First-principles data

compound; space group; functional; B_0 [GPa]
Mo2CuAl9; P312; DFT-PBEsol; 129
Au2Al; Fm-3m; DFT-r2SCAN; 119
MgSbS2I; C2/m; PET-OMat-S (machine-learned potential); 27
WAlSe4; C2/m; DFT-PBEsol; 64